When a neutral Va_Cl center (4-fold site) in Cl6KNa2Sb (R3, #146) (pure-element reservoirs, 30-atom supercell) is calculated with DFT-LDA (remark: doubtful: it includes the strain energy of another functional's geometry), the defect formation energy is 3.43 eV.
When the (001) surface plane of Co2Mn (Cmcm, #63) (3.9 Å thick layer) is calculated with PET-OMat-S (machine-learned potential), the surface energy is 2.43 J/m².
We ran PET-OMAD-S (machine-learned potential) on S2Se2Ti5 (C2/m, #12) and found that its transverse speed of sound in a polycrystal is 2.892 km/s and its elastic Debye temperature is 374.0 K.
We ran r2SCAN meta-GGA on the (101) surface plane of AgMgSc4 (P4/mmm, #123) (12.6 Å thick layer) and found that its surface energy is 1.36 J/m².
When the (010) surface of Sc5ZrP6 (C2/m) (16.7 Å film) is calculated with vdW-DF-cx, the work function is 3.67 eV.
We ran HSE12s on Ag2HgSe2SiTe2 (C2, #5) and found that its calculated band gap is 1.34 eV.
We ran HSE06 hybrid DFT on Al8PAs5Sb2 (Cm) and found that its lattice constant a is 7.073 Å, its lattice constant b is 4.083 Å and its lattice constant c is 26.84 Å.
When the (100) surface plane of Ca3In2Mg2 (Immm, #71) (9.3 Å thick layer) is calculated with r2SCAN meta-GGA, the density of states within about 0.2 eV of the Fermi level is 0.610 states/eV per atom.
When Al8Ca3La (R3m, #160) is calculated with HSE06 hybrid DFT, the bulk modulus is 61 GPa.
When the (100) surface plane of BaCrS2 (P4/nmm, #129) (6.8 Å thick layer) is calculated with HISS (remark: doubtful: it includes the strain energy of another functional's geometry), the surface energy is 0.62 J/m².
When the (110) surface plane of Ba4Mg5Y (P4/mmm, #123) (8.7 Å thick layer) is calculated with r2SCAN meta-GGA, the surface energy is 0.51 J/m².
We ran r2SCAN meta-GGA on a Mg_Au center in A15 AuV3 (sublattice concentration 1/8) and found that its substitution energy is 1.54 eV.
When popovite (As2Cu5O10) is calculated with r2SCAN+rVV10, the calculated widest gap near the Fermi level is 0.661 eV and the calculated gap between filled and empty levels is 0.661 eV.
We ran HSE06 hybrid DFT on the (11-20) surface plane of AgAu2GaSc4 (R-3m, #166) (4.7 Å thick layer) and found that its calculated band gap is 0.00 eV.
When a Ta_Re center in a sheet of ReS4Zr (sublattice concentration 1/6) is calculated with r2SCAN meta-GGA, the lattice constant a is 6.844 Å, the lattice constant b is 11.96 Å, the height between the outermost atoms is 3.294 Å, the mean distance from the doped site to its 7 nearest neighbours is 2.573 Å and the change in area per atom is 0.999 %.
We ran r2SCAN meta-GGA on the (010) surface plane of In3IrRh2 (Cmmm, #65) (13.1 Å thick layer) and found that its mean distance to the nearest neighbour is 2.741 Å, its distance between the film's outermost nuclei is 11.50 Å and its shortest distance between two atoms is 2.682 Å.
We ran OFR2 on a Zn_Cd center (site 4 of 4) in Cd2HgS3 (Cm, #8) (sublattice concentration 1/12) and found that its calculated widest gap near the Fermi level is 0.649 eV and its calculated gap between filled and empty levels is 0.649 eV.
When AgAuPt2W2 (Imma, #74) is calculated with DFT (PBEsol), the volume is 15.8 Å³ per atom.
We ran r2SCAN meta-GGA on AsN2U2 (P-3m1, #164) and found that its net moment is 0.60 μB per atom.
We ran vdW-DF-cx on Pd2In3 (P-3m1) and found that its density of states within about 0.4 eV of the Fermi level is 0.281 states/eV per atom.
We ran DFT-LDA on a neutral Va_Hf center (14-fold site) in FeGe2Hf6 (P31m, #157) (27-atom host supercell) and found that its density of states within about 0.4 eV of the Fermi level is 0.911 states/eV per atom.
When the (010) surface plane of AlLa2Si (Amm2, #38) (4.5 Å thick layer) is calculated with PBEsol+SOC (remark: doubtful), the density of states within about 0.2 eV of the Fermi level is 1.255 states/eV per atom.
We ran HSEsol on DyNbO4 (dysprosium orthoniobate) (C2/c, #15) and found that its net moment is 0.83 μB per atom.
We ran HSE06 hybrid DFT on AuCo2NaO4 (C2/m, #12) and found that its energy of formation is -1.12 eV per atom.
When Cr3Pt2W3 (R32, #155) is calculated with OFR2, the net moment is 0.39 μB per atom.
We ran rev-vdW-DF2 on a Te_I center in GeI2La2 (R-3m, #166) (12.5% Te doping) and found that its lattice constant a is 4.441 Å, its lattice constant c is 32.41 Å, its mean distance from the doped site to its 3 nearest neighbours is 3.133 Å and its change in volume per atom is -0.474 %.
We ran HSE06 hybrid DFT on the (100) surface of YSc2N3 (Pmmn) (9.7 Å film) and found that its ionization potential is 3.44 eV.
When an Au_Pt center in Pt4Ru5 (I4/mmm, #139) (sublattice concentration 1/12) is calculated with DFT (PBEsol), the substitution energy is 0.95 eV.
We ran vdW-DF2 on a neutral Hf_Sn center (site 1 of 2) in HfS4Sn (P3m1, #156) (48-atom host supercell) and found that its calculated widest gap near the Fermi level is 0.628 eV and its calculated gap between filled and empty levels is 0.628 eV.
When a neutral Va_As center (site 2 of 2) in As2In6PSb3 (Cm, #8) (24-atom host supercell) is calculated with HSE06 hybrid DFT, the calculated gap between filled and empty levels is 0.000 eV.
We ran r2SCAN meta-GGA on Mo3Ta2Ti (P4/mmm, #123) and found that its lattice constant a is 3.204 Å, its lattice constant c is 9.587 Å, its density is 11.77 g/cm³, its mean distance to the nearest neighbour is 2.769 Å and its shortest distance between two atoms is 2.761 Å.
When a neutral Va_In center (site 1 of 4) in AsGaIn2P2 (Pm, #6) (24-atom host supercell) is calculated with DFT (PBEsol), the calculated widest gap near the Fermi level is 0.305 eV and the calculated gap between filled and empty levels is 0.000 eV.